First-principles data

formula, space group, system, functional, remark, result
RuCoNi, "I4mm, #107", "Zn substituting for Ni (Zn_{Ni}), 1/9 substitution", HSE06, doubtful: the result may owe much to the strain of another method's geometry, density of states N(E) averaged over approximately EF ± 0.4 eV 0.422 states/eV per atom; spin polarization ratio near the Fermi energy -4.75 %; M_tot per cell 36.89 Bohr magnetons; maximum local spin moment 2.107 Bohr magnetons
niobium digermanide (NbGe₂), "P3₂12, #153", "Pt substituting for Ge (Pt_{Ge}), 1/18 substitution", HSE06, -, density of states N(E) averaged over approximately EF ± 0.4 eV 0.289 states/eV per atom